Computed values

According to transition-state theory on rev-vdW-DF2//r²SCAN+rVV10, the reaction Si-O-H* + InMe3 → Si-O-InMe2* + CH4 (next cycle's ligand exchange; following O-H* + SiCl4 → O-SiCl3* + HCl and then O-SiCl3* + H2O → O-SiCl2(OH)* + HCl and then O-SiCl2(OH)* + H2O → O-SiCl(OH)2* + HCl and then O-SiCl(OH)2* + H2O → O-Si(OH)3* + HCl; the grafted Si is bonded to one O of the surface) on α-cristobalite SiO2(101) with 4.9 single silanols per nm² (1.63 nm² cell) (remark: r2SCAN+rVV10 missed its lab check on barriers) has a log10 of the reaction rate per free site (s⁻¹) from the gas phase at 1 Torr and 100 °C of 3.2, a log10 of the reaction rate per free site (s⁻¹) from the gas phase at 1 Torr and 200 °C of 2.7, a log10 of the reaction rate per free site (s⁻¹) from the gas phase at 1 Torr and 300 °C of 2.4, a log10 of the reaction rate per free site (s⁻¹) from the gas phase at 1 Torr and 400 °C of 2.2, a log10 surface reaction rate constant (s⁻¹, from the adsorbed state, 100 °C) of 6.2 and a log10 surface reaction rate constant (s⁻¹, from the adsorbed state, 200 °C) of 7.5.